DFT results

CCSD(T)//ωB97X-D3(BJ) run on gas-phase dissociative ionization e⁻ + SbH2(tBu) → SbH(tBu) + H⁺ + 2 e⁻ (remark: not checked against measurements) finished: thermochemical threshold at 0 K = 16.40 eV
PBE0-D3(BJ)//ωB97X-D3(BJ) run on gas-phase dissociative electron attachment e⁻ + Rh(dmae)2 → Rh(dmae) + dmae⁻, dmae: 2-dimethylaminoethoxo (remark: not checked against measurements; a ground state's spin is unsure) finished: thermochemical threshold at 0 K = 3.10 eV
B2GP-PLYP-D3(BJ)//ωB97X-D3(BJ) run on gas-phase dissociative electron attachment e⁻ + TiCpMe3 → TiCpMe2 + CH3⁻ (remark: not checked against measurements) finished: thermochemical threshold at 0 K = 2.52 eV
ωB97M-V//ωB97X-D3(BJ) run on the gas-phase dissociative ionization e⁻ + BaH → Ba⁺ + H + 2 e⁻ (remark: not checked against measurements) finished: thermochemical threshold at 0 K = 7.24 eV
CCSD(T)//ωB97X-D3(BJ) run on gas-phase dissociative electron attachment e⁻ + Sn(tBu) → Sn + tBu⁻ (remark: not checked against measurements; an atom's spin-orbit lowering may be too small) finished: thermochemical threshold at 0 K = 1.85 eV
r2SCAN-D4//ωB97X-D3(BJ) run on reaction WCl5(OH2)(g) + e⁻ → WCl4(OH2)⁺(g) + Cl⁻(g) + e⁻ (remark: not checked against measurements) finished: thermochemical threshold at 0 K = 6.83 eV
CCSD(T)//ωB97X-D3(BJ) run on the gas-phase dissociative electron attachment e⁻ + HfF2(OH)2 → HfF2(OH)⁻ + OH (remark: not checked against measurements) finished: thermochemical threshold at 0 K = 4.73 eV
ωB97M-V//ωB97X-D3(BJ) run on gas-phase DEA channel SnH2(CF3) + e⁻ → SnH2⁻ + CF3 (remark: not checked against measurements) finished: thermochemical threshold at 0 K = 0.58 eV
ωB97M-V//ωB97X-D3(BJ) run on gas-phase ion-pair formation e⁻ + GaH3(SMe2) → GaH3⁻ + Me2S⁺ + e⁻ (remark: not checked against measurements) finished: thermochemical threshold at 0 K = 9.03 eV
B2GP-PLYP-D3(BJ)//ωB97X-D3(BJ) run on gas-phase dissociative ionization e⁻ + Zr(OMe)3(SMe) → Zr(OMe)3 + SMe⁺ + 2 e⁻ (remark: not checked against measurements) finished: thermochemical threshold at 0 K = 12.84 eV
B2GP-PLYP-D3(BJ)//ωB97X-D3(BJ) run on gas-phase ion-pair formation e⁻ + SH(OiPr) → S(OiPr)⁺ + H⁻ + e⁻ (remark: not checked against measurements) finished: thermochemical threshold at 0 K = 10.92 eV
CCSD(T)//ωB97X-D3(BJ) run on the gas-phase dissociative ionization e⁻ + HfCl2(NH2) → HfCl(NH2)⁺ + Cl + 2 e⁻ (remark: not checked against measurements) finished: thermochemical threshold at 0 K = 12.14 eV
B2GP-PLYP-D3(BJ)//ωB97X-D3(BJ) run on the gas-phase dissociative electron attachment e⁻ + ScCl3(NH3) → ScCl3⁻ + NH3 (remark: not checked against measurements) finished: thermochemical threshold at 0 K = -0.16 eV
r2SCAN-D4//ωB97X-D3(BJ) run on gas-phase ion-pair formation e⁻ + SiEtCl2 → SiEtCl⁺ + Cl⁻ + e⁻ (remark: not checked against measurements) finished: thermochemical threshold at 0 K = 8.22 eV
r2SCAN-D4//ωB97X-D3(BJ) run on electron-induced dipolar dissociation of gaseous TaCl2(NH2) into TaCl2⁺ and NH2⁻ (remark: not checked against measurements; a ground state's spin is unsure) finished: thermochemical threshold at 0 K = 11.55 eV
CCSD(T)//ωB97X-D3(BJ) run on the gas-phase dissociative ionization e⁻ + WH2F3 → WH2F2⁺ + F + 2 e⁻ (remark: not checked against measurements) finished: thermochemical threshold at 0 K = 13.00 eV
B2GP-PLYP-D3(BJ)//ωB97X-D3(BJ) run on reaction B(NCO)3(g) + e⁻ → B(NCO)2⁺(g) + NCO(g) + 2e⁻ (remark: not checked against measurements) finished: thermochemical threshold at 0 K = 12.29 eV
B2GP-PLYP-D3(BJ)//ωB97X-D3(BJ) run on gas-phase electron-impact dissociative ionization TaO(OH) + e⁻ → OH⁺ + TaO + 2e⁻ (remark: not checked against measurements) finished: thermochemical threshold at 0 K = 17.88 eV
B2GP-PLYP-D3(BJ)//ωB97X-D3(BJ) run on reaction RuO2Br(g) + e⁻ → RuO2⁺(g) + Br⁻(g) + e⁻ (remark: not checked against measurements) finished: thermochemical threshold at 0 K = 9.84 eV
B2GP-PLYP-D3(BJ)//ωB97X-D3(BJ) run on the gas-phase dissociative electron attachment e⁻ + PbOCl2 → PbCl2 + O⁻ (remark: not checked against measurements) finished: thermochemical threshold at 0 K = -0.53 eV
B2GP-PLYP-D3(BJ)//ωB97X-D3(BJ) run on gas-phase dissociative ionization e⁻ + SnMe2(NH2) → SnMe(NH2)⁺ + CH3 + 2 e⁻ (remark: not checked against measurements) finished: thermochemical threshold at 0 K = 9.13 eV
CCSD(T)//ωB97X-D3(BJ) run on gas-phase dissociative ionization e⁻ + Me2O → CH2OMe⁺ + H + 2 e⁻, parent molecule: dimethyl ether finished: thermochemical threshold at 0 K = 11.02 eV
r2SCAN-D4//ωB97X-D3(BJ) run on the gas-phase ion-pair formation e⁻ + SF5Br → SF5⁺ + Br⁻ + e⁻ (remark: not checked against measurements) finished: thermochemical threshold at 0 K = 8.29 eV
r2SCAN-D4//ωB97X-D3(BJ) run on the gas-phase dissociative electron attachment e⁻ + C2HF3 → C2F3⁻ + H, parent molecule: trifluoroethylene (remark: not checked against measurements) finished: thermochemical threshold at 0 K = 2.68 eV